First-principles data

* the reaction iPr-amd* → CH3CH(CH3)NC(CH3)NC(CH3)CH3* + H* on Cu(111), iPr-amd: N,N'-diisopropylacetamidinate: RPBE//rev-vdW-DF2 (remark: not checked against measurements) ΔrE for separately adsorbed species 0.98 eV
* 4H-silicon carbide, interstitial titanium, 4H polytype, charge +3, spin 1/2, about Cs symmetry, nucleus: Ti with 6 C at 1.96 to 2.42 Å and 6 Si at 2.23 to 2.54 Å, part of the defect and with the most spin: DD-PBE0 on HSE06 geometries (remark: transition-metal guests' couplings missed their lab check; much of the isotropic part may be the PAW potential's error; the orbital term is left out, and may be large) isotropic HFCC of titanium-47 22.1 MHz
* gas-phase reaction Al(C2H5)2(dmap) → Al(CH3N(CH3)CHCH(CH3)O)(C2H5) + C2H6, dmap: 1-dimethylamino-2-propoxide: r2SCAN+rVV10//PBE0-D3(BJ) (remark: not checked against measurements) ΔH_298K of reaction 153.6 kJ/mol
* the gas-phase abstraction CuCl + SiCl3 → Cu + SiCl4: ωB97X-D3(BJ) entropy change of the reaction at 298 K and 1 bar -59.8 J/(mol K), zero-point energy correction to the reaction enthalpy 3.8 kJ/mol
* wurtzite GaN (P63mc), Al on Ga's site next to interstitial N, charge 0, spin 1/2, about C1 symmetry, nucleus: Ga with 4 N at 1.91 to 1.95 Å, 5.38 Å from the atom with the most spin: HSE06 (remark: the isotropic part lacks core polarization) A_iso(⁶⁹Ga) 7.96 MHz, axial hyperfine coupling constant b of ⁶⁹Ga (with A∥ = a + 2b) 0.98 MHz
* the gas-phase ion-pair formation e⁻ + Cr(PF3)3 → Cr(PF3)2⁺ + PF3⁻ + e⁻: r2SCAN-D4//ωB97X-D3(BJ) (remark: not checked against measurements; a ground state's spin is unsure) thermodynamic threshold energy at 0 K 7.26 eV
* pristine Mo(110), MoO2Cl2 adsorbed on a full inhibitor layer of pyrrole (bound by pyrrole → C4H4N* + ½ H2; 4.6 per nm²), less one molecule per cell,, 1.54 nm² supercell, gas pressure 10 Pa: transition-state theory on rev-vdW-DF2//r2SCAN+rVV10 (remark: not checked against measurements; the inhibitors move aside, over an unknown barrier; with estimated vibrations) log10(equilibrium coverage) of the molecularly adsorbed species at 400 °C, as a fraction of sites and with reactions neglected 0.0
* tetragonal PbTiO3 (P4mm), As on O's site, on the 1b site with 1 Ti neighbours at a mean 1.76 Å: r2SCAN with HSE06 band edges (remark: the host's gap is unsure; this method missed its lab check) (+/3+) charge transition level above the VBM 1.45 eV, (+/3+) charge transition level below the CBM 1.60 eV